DFT results

formula; system; functional; remark; shortest Cu-Al distance [Å]; shortest Cu-Sc distance [Å]; Bader charge of the Cu solute [e]; expansion normal to the boundary, relative to the clean one [Å]
L1₂ Al₃Sc Σ3 (112)[11̄0] symmetric tilt grain boundary with Cu replacing Sc; areal solute density 1.22 atoms/nm²; r2SCAN; the solute changed the boundary's structure; 2.63; 2.92; -0.85; -0.02